Calculated properties

At the r2SCAN+rVV10 level, the (31-1) surface of C8N2F4 (space group C2) shows a specific surface energy of 0.13 J/m2. At the r²SCAN level, the (101) surface plane of tetragonal copper mercury gallium sulfide (CuHg2GaS4) (space group I-42m) shows a specific surface energy of 0.33 J/m2.